First-principles data

With DD-PBE0 on HSE06 geometries, we obtain for In-site Li in cubic indium sesquioxide (charge -1, spin 1/2, on the In site with 6 O at a mean 2.19 Å, about C1 symmetry, nucleus: In with 6 O at 2.13 to 2.28 Å, 4.77 Å from the atom with the most spin) (remark: this charge is never the stable one) a quadrupolar coupling constant CQ of ¹¹⁵In of -95.0 MHz and an atomic spin population (Voronoi partitioning) of 0.000 electrons. With LAK + Boltzmann transport with a constant relaxation time, we obtain for Rh3HfB [Pm-3m] (crystal structure from r2SCAN) (remark: the same calculation in r2SCAN missed its lab check on Hall coefficients for a constant mean free path; its Fermi surface is small, so slight doping could change this greatly; it has a gap, or nearly one, in some functional, so may be no metal; the mean Hall coefficient's sign depends on the scattering that is assumed) an ordinary low-field Hall coefficient RH at 295 K (negative for electrons) of -1010 ×10⁻¹⁰ m³/C. With ωB97M-V/SMD//B3LYP-D4, we obtain for Si-Br cleavage by HF(aq) in SiH3-Br (3 extra explicit H2O, [etchant] = 1 M, associative pathway) (remark: this method missed its lab check; the change with temperature is unreliable) an overall free-energy barrier ΔG‡ (80 °C, largest climb from the reactants or any earlier minimum) of 33.7 kJ mol⁻¹ and a log10 of the reaction rate per bond in 1/s from the Eyring equation at 80 °C with 1 M etchant of 7.9. Calculations on the Sn–vacancy pair moving on the Ir sublattice in fcc iridium (path: the lowest for long-range travel) with r²SCAN yield a migration energy ΔEm of 2.93 eV. With LAK, we obtain for CaBe2Ge2-type Pd2SrSb2 (crystal structure from r2SCAN) an a-axis ρ₀λ figure of merit in the constant-mean-free-path approximation of 14.3 ×10⁻¹⁶ Ω m², a product of bulk resistivity and electron mean free path for current along c, with constant mean free path of 43.4 ×10⁻¹⁶ Ω m² and a ρλ product (constant mean free path, from the direction-averaged conductivity) of 18.4 ×10⁻¹⁶ Ω m². Calculations on interstitial O in amorphous Ga2O3 (at a site where it rests at charge 0 as a peroxide ion, with O bonded to Ga at 1.92 Å, Ga at 2.08 Å, and O bonded to Ga at 1.89 Å, Ga at 2.10 Å, Fermi level at the conduction band minimum, against ½O2) with HSE (remark: a learned potential made the glass; not checked against measurements, and a related check on crystals missed; a single hole may be bound too weakly; one site in one model) yield a charged-state formation energy (q = -1) of -0.07 eV. Calculations on ZrO2 (polar orthorhombic Pca2₁) doped with Gd on 6.25% of the cation sublattice and charge-balanced by vacancies on 1.56% of O sites ((111) film, +2% biaxial strain, Zr30Gd2O63 SQS cell, homogeneous polarization switching via the tetragonal phase) with r²SCAN+rVV10 (remark: this method missed its lab check; the tetragonal structure is distorted; real films switch at far lower fields) yield an Ec,int from the path's maximum slope, forward direction of 7.7 MV/cm and an intrinsic Ec from the steepest slope of the path (backward) of 6.5 MV/cm. Calculations on the vapor-phase conversion of NbCl5 and AlH3 into NbHCl4 and AlH2Cl by exchange of ligands with transition-state theory with Eckart tunneling on PBE0-D3(BJ)//ωB97X-D3(BJ) (remark: not checked against measurements; in ωB97M-V at 300 °C it's limited by collisions, so only an upper bound; overstated, as the saddle lies below the reactants) yield a log10(k∞/cm³ molecule⁻¹ s⁻¹) at 100 °C of -9.4, a log10(k∞/cm³ molecule⁻¹ s⁻¹) at 200 °C of -9.3, a log10(k∞/cm³ molecule⁻¹ s⁻¹) at 300 °C of -9.3 and a log10(k∞/cm³ molecule⁻¹ s⁻¹) at 400 °C of -9.2. With rev-vdW-DF2, we obtain for Si-terminated MnP-type RhSi(011) with an adlayer of SiCl (axes b < a < c) (in-plane cell area 1.58 nm²) (remark: not checked against measurements; at best metastable in rev-vdW-DF2; lies above a mixture of thinner and denser layers in rev-vdW-DF2) an average formation energy per adsorbate at a coverage of 8.2 nm⁻², relative to gas-phase SiH4, HCl and H2 of -1.48 eV and an average formation energy per adsorbate at a coverage of 8.8 nm⁻², relative to gas-phase SiH4, HCl and H2 of -1.41 eV. With HSE06-D3(BJ)//r²SCAN+rVV10, we obtain for the reaction N-H* + HfCl4 → N-HfCl3* + HCl at a full inhibitor layer of butyltrihydroxysilane (bound by Si(nBu)(OH)3 + NH2* → SiC4H11O3* + NH3; 3.4 per nm²), less one molecule per cell, on amorphous Si3N4 with 4.3×10¹⁴ cm⁻² NH2 and 4.3×10¹⁴ cm⁻² NH (A = 1.16 nm² per cell) (remark: not checked against measurements; its edge-sharing tetrahedra may be unusually reactive; one patch of a glass that a learned potential made; the reference layer relaxed to a lower form; the slab has a lower form) an adsorbed-product state energy with respect to the isolated reactants of -0.10 eV. With r²SCAN, we obtain for Rh9Y4Si5 [R-3m] a lattice parameter a (hexagonal setting) of 5.506 Å and a c_hex of 33.478 Å. With detailed balance with unit sticking on rev-vdW-DF2, we obtain for C6H6 adsorbed on the (110) facet of Mo5Si3 with Si as the terminating layer (remark: this method missed its lab check on binding energies) a log10 of the desorption rate constant in s⁻¹ at 200 °C of 11.9, a log10 of the desorption rate constant in s⁻¹ at 300 °C of 12.8 and a log10 of the desorption rate constant in s⁻¹ at 400 °C of 13.5.